Computed values

1. La<sub>5</sub>B<sub>2</sub>N<sub>6</sub> (C2/m): r²SCAN ρ 6.57 g/cm3, E<sub>compound</sub> − E<sub>competing</sub> phases -7 meV/atom, cohesive energy per atom 6.21 eV/atom, density of states at the Fermi level 0.09 per eV per atom; vs measured: La5B2N6 (monoclinic): density = 6.55 g/cm³ (X-ray density)